Computed values

Task: estimate the r²SCAN with HSE06 band edges result for Rh on Al's site in luzonite Ga3AlAs4 [P-43m] (an ordered alloy) (remark: a lower state may be missing; a charge may not be stable).
Answer: zero phonon line (electron capture at charge +1) 1.02 eV

Q: What does r²SCAN on HSE06 geometries give for a Cd substitutional on Si in alpha-quartz silica (charge +1, spin 3/2, about C1 symmetry, nucleus: O with 2 Si at 1.61 to 1.63 Å, 5.04 Å from the atom with the most spin) (remark: a lower, rearranged state exists)?
A: The quadrupole coupling eQVzz/h of ¹⁷O is -4.63 MHz and the net spin on the atom (in its Voronoi cell) is 0.120 electrons.

Task: estimate the r²SCAN with semicore states result for a Zn atom (bonded to 5 O at 1.95 to 2.11 Å) in amorphous Ga-Zn oxide (Ga:Zn = 5:1) (defect-free, quenched sample 8) (remark: such values missed their lab check; a learned potential made the glass; the sign means little, as η is near 1).
Answer: quadrupole coupling C_Q of ⁶⁷Zn 12.7 MHz

Task: estimate the binary-encounter-Bethe (BEB) theory on G0W0 levels//ωB97X-D3(BJ) result for gaseous Fe(OAc)2 (name: bis(acetato)iron) (remark: not checked against measurements).
Answer: electron-impact ionization rate coefficient (Maxwellian electrons, kT = 2 eV) 2.5e-16 m³/s, electron-impact ionization rate coefficient (Maxwellian electrons, kT = 3 eV) 2.4e-15 m³/s, electron-impact ionization rate coefficient (Maxwellian electrons, kT = 5 eV) 1.8e-14 m³/s and electron-impact ionization rate coefficient (Maxwellian electrons, kT = 10 eV) 1.1e-13 m³/s

Q: What does DFT-r2SCAN give for As on Al's site in alpha-Al2O3 [R-3c] (net spin 0 μB at charge 0 and 1 μB at charge -1) (remark: such values missed their lab check)?
A: The relaxation energy (charge 0, from the geometry of charge -1) is 1.96 eV, the Huang Rhys factor (charge 0, from the geometry of charge -1) is 58, the effective phonon energy (charge 0, along the 0/-1 configuration coordinate) is 29 meV, the relaxation energy (charge -1, from the geometry of charge 0) is 2.36 eV, the Huang Rhys factor (charge -1, from the geometry of charge 0) is 79 and the effective phonon energy (charge -1, along the 0/-1 configuration coordinate) is 26 meV.

Q: What does HSE06 ΔSCF on r²SCAN+rVV10 geometries give for a C atom (in CH3O; bonded to 3 H and O) of the adsorbed product of the step MeOH → OMe* + H* (MeOH dissociates at a bond to H) on bare InP(110) (coverage 0.68 per nm²) (remark: not checked against measurements; the product may have lower forms)?
A: The core-level C 1s binding-energy shift (relative to C bonded to 3 H and O in gaseous MeOH) is -2.58 eV.

Task: estimate the DFT-r2SCAN result for a single C atom inserted into amorphous Ta4N (in one cell, at the highest saddle of the easiest endless path, with nearby atoms Ta 2.01, Ta 2.02, Ta 2.11, Ta 2.20 Å away) (remark: a learned potential made the glass).
Answer: Bader charge of C -1.70 e, rough partial volume of C 8.4 Å³ and largest displacement of a host atom (one of Ta) 0.50 Å

Task: estimate the r²SCAN+rVV10 result for a short-circuited Mo(110)/HfO2(001)/Mo(110) capacitor with a polar Pca2_1 film (8 cation planes thick, bcc Mo strained to fit the film, abrupt single-domain model, polarization counted from cubic fluorite, with 1 O added for each outermost cation at its top interface, polarized away from the top interface, at the interface that the polarization points away from) (remark: not checked against measurements).
Answer: areal density of contacts from the film's O to the electrode's Mo 36.9 per nm², shortest length of contacts from the film's O to the electrode's Mo 1.96 Å, mean length of contacts from the film's O to the electrode's Mo 2.13 Å, areal density of contacts from the film's Hf to the electrode's Mo 17.8 per nm², shortest length of contacts from the film's Hf to the electrode's Mo 3.10 Å and mean length of contacts from the film's Hf to the electrode's Mo 3.51 Å